Computed values

r2SCAN gives Ni3PdSi4 (space group P21/m) a current spin polarization (I$_{maj}$ − I$_{min}$)/(I$_{maj}$ + I$_{min}$) of 0.00 %, a minimum plasma frequency over all directions of 4.36 eV, an intraband plasma frequency maximised over crystal directions of 5.42 eV, a bulk resistivity times mean free path, ρ$_{0λ}$ of 13.7 10⁻¹⁶ Ω m², a ρλ figure of merit along the optimum axis of 11.1 10⁻¹⁶ Ω m² and a highest ρλ among the transport axes of 18.2 10⁻¹⁶ Ω m².
r2SCAN predicts that Al$_{4}$CaSr (space group #216) has a current spin polarization (I$_{maj}$ − I$_{min}$)/(I$_{maj}$ + I$_{min}$) of 0.00 %, a minimum plasma frequency over all directions of 5.62 eV, an intraband plasma frequency maximised over crystal directions of 5.62 eV, a bulk resistivity times mean free path, ρ$_{0λ}$ of 12.7 10⁻¹⁶ Ω m², a ρλ figure of merit along the optimum axis of 12.7 10⁻¹⁶ Ω m² and a highest ρλ among the transport axes of 12.7 10⁻¹⁶ Ω m².
r2SCAN predicts that AlPtSc$_{4}$ (space group #216) has a current spin polarization (I$_{maj}$ − I$_{min}$)/(I$_{maj}$ + I$_{min}$) of 12 %, a minimum plasma frequency over all directions of 1.30 eV, an intraband plasma frequency maximised over crystal directions of 1.30 eV, a bulk resistivity times mean free path, ρ$_{0λ}$ of 42.8 10⁻¹⁶ Ω m², a ρλ figure of merit along the optimum axis of 42.8 10⁻¹⁶ Ω m² and a highest ρλ among the transport axes of 42.8 10⁻¹⁶ Ω m².
r2SCAN predicts that GaSc$_{5}$S$_{4}$ (space group #87) has a current spin polarization (I$_{maj}$ − I$_{min}$)/(I$_{maj}$ + I$_{min}$) of 0.00 %, a minimum plasma frequency over all directions of 3.57 eV, an intraband plasma frequency maximised over crystal directions of 4.25 eV, a bulk resistivity times mean free path, ρ$_{0λ}$ of 19.2 10⁻¹⁶ Ω m², a ρλ figure of merit along the optimum axis of 15.7 10⁻¹⁶ Ω m² and a highest ρλ among the transport axes of 21.6 10⁻¹⁶ Ω m².
r2SCAN predicts that Hf$_{5}$Si$_{3}$N (space group #193) has a current spin polarization (I$_{maj}$ − I$_{min}$)/(I$_{maj}$ + I$_{min}$) of 0.00 %, a minimum plasma frequency over all directions of 2.39 eV, an intraband plasma frequency maximised over crystal directions of 3.48 eV, a bulk resistivity times mean free path, ρ$_{0λ}$ of 26.6 10⁻¹⁶ Ω m², a ρλ figure of merit along the optimum axis of 18.2 10⁻¹⁶ Ω m² and a highest ρλ among the transport axes of 34.7 10⁻¹⁶ Ω m².
r2SCAN+rVV10 gives GaCu$_{3}$Ca$_{4}$ (space group #25) a current spin polarization (I$_{maj}$ − I$_{min}$)/(I$_{maj}$ + I$_{min}$) of 0.00 %, a square root of the Fermi-surface average of v_F² of 4.63 10⁵ m/s, a minimum plasma frequency over all directions of 2.92 eV, a bulk resistivity times mean free path, ρ$_{0λ}$ of 17.3 10⁻¹⁶ Ω m², a ρλ figure of merit along the optimum axis of 12.8 10⁻¹⁶ Ω m² and a highest ρλ among the transport axes of 27.6 10⁻¹⁶ Ω m².
r2SCAN gives Ni$_{2}$Mg$_{2}$Ge (space group #15) a current spin polarization (I$_{maj}$ − I$_{min}$)/(I$_{maj}$ + I$_{min}$) of 0.00 %, a minimum plasma frequency over all directions of 3.38 eV, an intraband plasma frequency maximised over crystal directions of 5.14 eV, a bulk resistivity times mean free path, ρ$_{0λ}$ of 14.2 10⁻¹⁶ Ω m², a ρλ figure of merit along the optimum axis of 10.3 10⁻¹⁶ Ω m² and a highest ρλ among the transport axes of 18.7 10⁻¹⁶ Ω m².
r2SCAN predicts that Hf$_{3}$C$_{2}$O (space group #12) has a current spin polarization (I$_{maj}$ − I$_{min}$)/(I$_{maj}$ + I$_{min}$) of 0.00 %, a minimum plasma frequency over all directions of 3.87 eV, an intraband plasma frequency maximised over crystal directions of 5.60 eV, a bulk resistivity times mean free path, ρ$_{0λ}$ of 16.1 10⁻¹⁶ Ω m², a ρλ figure of merit along the optimum axis of 11.8 10⁻¹⁶ Ω m² and a highest ρλ among the transport axes of 20.7 10⁻¹⁶ Ω m².